Task: estimate the r2SCAN+rVV10 result for a free-standing (011) film of 8 cation layers cut from monoclinic (P21/c) ZrO2 (in-plane lattice relaxed, with areas as cut, bare) (remark: this method missed its lab check).
Answer: percent change in the distance between cation planes 1 and 2 with respect to the bulk (counting inward from each surface and averaging the two) -16.1 %, percent change in the distance between cation planes 2 and 3 with respect to the bulk (counting inward from each surface and averaging the two) 5.3 %, percent change in the distance between cation planes 3 and 4 with respect to the bulk (counting inward from each surface and averaging the two) -2.5 % and percent change in the distance between cation planes 4 and 5 with respect to the bulk (counting inward from each surface and averaging the two) 1.5 %

Task: estimate the r2SCAN+rVV10 result for a substrate-free Hf0.5Zr0.5O2 film 2 cation layers thick, cut parallel to the (-111) plane of the monoclinic P21/c crystal (Hf and Zr in alternate planes, in-plane lattice relaxed, with areas as cut, bare) (remark: this method missed its lab check).
Answer: Δd_1,2/d_bulk (cation layers counted from the higher-vacuum-level face) 2.7 %

Q: What does r2SCAN+rVV10 give for a free-standing (101) slab of tetragonal (P42/nmc) HfO2 with 5 cation layers (indexed on a 3.6 × 3.6 × 5.2 Å cell, with 5 H2O taken up on each face per 45 Å² cell) (remark: not checked against measurements; it may have no barrier to the lower form; only metastable)?
A: The percent change in the distance between cation planes 1 and 2 with respect to the bulk (counting inward from each surface and averaging the two) is 0.9 % and the percent change in the distance between cation planes 2 and 3 with respect to the bulk (counting inward from each surface and averaging the two) is 0.2 %.

Q: What does r2SCAN+rVV10 give for a free-standing (210) film of 5 cation layers cut from rock salt (Fm-3m) MgO (bare) (remark: this method missed its lab check)?
A: The percent change in the distance between cation planes 1 and 2 with respect to the bulk (counting inward from each surface and averaging the two) is -3.8 % and the percent change in the distance between cation planes 2 and 3 with respect to the bulk (counting inward from each surface and averaging the two) is -4.5 %.

Q: What does r2SCAN+rVV10 give for a freestanding AlN thin film with (0001) orientation and 5 cation layers derived from the wurtzite structure (P63mc) (bare, faces named by its polarization as cut) (remark: this method missed its lab check; the film left that phase as it relaxed, and what it became depends on the search)?
A: The interlayer relaxation between cation layers 1 and 2 relative to the bulk (numbered from the positive polar surface) is -14.8 %, the interlayer relaxation between cation layers 2 and 3 relative to the bulk (numbered from the positive polar surface) is -11.5 %, the interlayer relaxation between cation layers 3 and 4 relative to the bulk (numbered from the positive polar surface) is -11.5 % and the interlayer relaxation between cation layers 4 and 5 relative to the bulk (numbered from the positive polar surface) is -14.8 %.

Task: estimate the r2SCAN+rVV10 result for a free-standing (11-20) film of 6 cation layers cut from α (corundum, R-3c) Ga2O3 (indexed on a 5.0 × 5.0 × 13.4 Å cell, with 2 H2O taken up on each face per 39 Å² cell) (remark: not checked against measurements).
Answer: percent change in the distance between cation planes 1 and 2 with respect to the bulk (counting inward from each surface and averaging the two) 0.7 %, percent change in the distance between cation planes 2 and 3 with respect to the bulk (counting inward from each surface and averaging the two) -0.1 % and percent change in the distance between cation planes 3 and 4 with respect to the bulk (counting inward from each surface and averaging the two) 0.0 %